Calculated properties

formula & symmetry & functional & result \\
\hline
NaZr2VF11 & C2/m & r2SCAN+U shifted to the HSE06 gap & refractive index at long wavelengths 1.52; electronic permittivity 2.31; refractive index at 589 nm 1.55; birefringence at long wavelengths 0.068; birefringence at 589 nm 0.097; Abbe number 18 \\
BaIn$_2$LaSn$_2$ & #164 & DFT-r2SCAN & nearest neighbours (In–Sn) 2.90 Å; nearest neighbours (La–Sn) 3.32 Å; nearest neighbours (Ba–In) 3.54 Å \\
Pd6InTe2 & P-62m & DFT-r2SCAN & states at the Fermi level 0.38 per eV per atom \\
Ga$_3$PdSr$_2$Zn$_4$ & #115 & DFT-r2SCAN & reflectance (450 nm) 55 %; reflectance (550 nm) 64 %; reflectance (633 nm) 61 %; reflectance (650 nm) 61 % \\
distorted infinite-layer CaFeO$_2$ & - & r2SCAN+U & distance to the next valence band of its spin 0.00 eV \\
MnPaNpO6 & C2/c & r2SCAN+U & mean electron effective mass 12.00 m_e \\
CoIr$_2$O$_8$Ru & #65 & DFT-HSE06 & sizes of the largest moments within atomic spheres (Co) 2.44 μB; sizes of the largest moments within atomic spheres (Ru) 1.07 μB; sizes of the largest moments within atomic spheres (Ir) 0.72 μB \\
Cs2TlHCl6 & I4mm & r2SCAN+rVV10 & electron density of states mass 0.61 m_e; effective density of conduction states at 300 K 1.2e+19 per cm³; distance to the next conduction band 3.71 eV; hole mass 2.9 m_e; hole density of states mass 9.5 m_e; effective density of valence states at 300 K 7.3e+20 per cm³ \\
IrPt$_5$V$_2$ & #38 & DFT-r2SCAN & mean Bader charge (V) 1.43 e; mean Bader charge (Ir) -0.39 e; mean Bader charge (Pt) -0.49 e \\
La2RuB10 & Pbam & DFT-r2SCAN & states at the Fermi level 0.093 per eV per atom \\
La6SbAs2Te3 & C2/m & r2SCAN+rVV10 & states at the Fermi level per eV per atom of its element (La 5d) 0.64; states at the Fermi level per eV per atom of its element (La 4f) 0.098; states at the Fermi level per eV per atom of its element (Sb 5s) 0.003; states at the Fermi level per eV per atom of its element (Sb 5p) 0.086; states at the Fermi level per eV per atom of its element (As 4s) 0.002; states at the Fermi level per eV per atom of its element (As 4p) 0.051 \\
Ca$_3$P$_{14}$ & #14 & r2SCAN + spin-orbit coupling & r2SCAN gap with the coupling 1.66 eV \\